Simulation summary

Compound  Space group  Functional  Remark  Result
dinickel silicide (100)/zinc monoarsenide (100) stack  -  r2SCAN+rVV10  -  minimum distance across the interface d_min 2.28 Å; interfacial dipole energy -0.712 eV
PdCu3 (110)/Ru2Si (010) stack  -  r2SCAN+rVV10  -  work of separation 3.40 J/m^2; minimum distance across the interface d_min 2.38 Å; work function of the film minus that of the substrate -0.438 eV
Nb2AlC (0001)/calcium scandate (100) stack  -  r2SCAN+rVV10  this method failed a lab check: work of separation  work of separation 1.19 J/m^2
Pnma HfSi(001) on P4mm PbTiO3(100)  -  r2SCAN+rVV10  this method failed a lab check: work of separation  work of separation 1.90 J/m^2
Fm-3m Pd(100) on Fm-3m TaN(100), fit 2  -  r2SCAN+rVV10  -  work of separation 3.57 J/m^2; minimum distance across the interface d_min 2.38 Å; work function of the film minus that of the substrate 2.12 eV
Sc3SnO  Pm-3m  r2SCAN meta-GGA  -  magnetic moment 0.00 μB/atom
zirconium silicon sulfide (001)/gallium phosphide (100) stack  -  r2SCAN+rVV10  this method failed a lab check: work of separation  work of separation 0.324 J/m^2
BaMg2As2 (10-11)/boron oxide (01-11)  -  r2SCAN+rVV10 with HSE06 band edges  -  VBO (film relative to the substrate) 4.55 eV; CBO (film relative to the substrate) -2.39 eV
aluminum (111)/thallium indium ditelluride (110) stack, coincidence cell 2  -  r2SCAN+rVV10  -  minimum distance across the interface d_min 2.89 Å; interfacial dipole energy 0.246 eV
InAlAs (In content 81.25%)/AlAsSb (Sb content 93.75%) interface on a (001) InAs substrate  -  HSE06 + spin-orbit coupling  -  CBO (second layer relative to the first layer) 1.13 eV; VBO (first layer relative to the second layer) -0.254 eV; theoretical band gap Eg of the first layer 0.589 eV; theoretical band gap Eg of the second layer 1.46 eV
palladium silicide (10-10)/gadolinium vanadate (100) stack  -  r2SCAN+rVV10  -  minimum distance across the interface d_min 1.71 Å; interfacial dipole energy 0.223 eV
Cu2MgSiS4 (010)/t-ZrO2 (101), coincidence cell 2  -  r2SCAN+rVV10 with HSE06 band edges  -  VBO (film relative to the substrate) 2.91 eV; CBO (film relative to the substrate) 0.323 eV
platinum (111)/TmAu (110) stack, coincidence cell 3  -  r2SCAN+rVV10  -  work of separation 4.45 J/m^2; minimum distance across the interface d_min 2.67 Å; work function of the film minus that of the substrate 2.17 eV
R3m RbIO3(11-20) on Cmcm Sr2Ta2O7(010)  -  r2SCAN+rVV10 with HSE06 band edges  -  VBO (film relative to the substrate) 1.01 eV; CBO (film relative to the substrate) 0.245 eV
Fm-3m Ag(110) on Pna21 LiB3O5(100)  -  r2SCAN+rVV10  -  minimum distance across the interface d_min 2.40 Å; interfacial dipole energy 0.704 eV
TiV on amorphous ZrO2  -  r2SCAN meta-GGA  a learned potential made the glass  work function of the separated electrode 3.69 eV; unrelaxed interfacial separation energy per unit area 4.40 J/m^2